Calculated properties

CsRbK2BeAs2 (space group R3m); r2SCAN; formation enthalpy: -0.55 eV atom⁻¹
Fe3PtNi2 (space group P3m1); PBEsol; near-Fermi-level density of states (DOS, window half-width ≈ 0.2 eV): 0.948 states/eV per atom; near-E_F spin polarization: -60.92 %; maximum atom-resolved spin moment: 2.730 μ_B
BaPdSi2Ge (space group Fmm2); vdW-DF2; volume per atom: 23.4 A^3/atom
Sm3CoSn (space group Pm-3m); PET-OMat-S (machine-learned potential); bulk modulus: 49 GPa
LiCu2SbS4 (space group I-42m); r2SCAN; harmonic mean of the directional hole effective masses: 0.357 mₑ; highest Γ-point phonon frequency of the simulation cell: 387.0 1/cm; ΔH_mix relative to Cu3SbS4 (I-42m) and Li3SbS4 (I-42m): 2.313 meV per atom
HfNbSnS6 (space group R3); rVV10; near-Fermi-level density of states (DOS, window half-width ≈ 0.2 eV): 0.251 states/eV per atom
Ti3Ru3GeSi2 (space group P-62m); PBEsol; near-Fermi-level density of states (DOS, window half-width ≈ 0.2 eV): 0.582 states/eV per atom; shear modulus (VRH average): 90.16 GPa; E_VRH: 236.8 GPa; C11: 346.8 GPa; C12: 146.7 GPa; C13: 168.3 GPa
ordered CuIn0.5Ga0.5Se2 (space group I-4); LDA; formation enthalpy: -0.42 eV atom⁻¹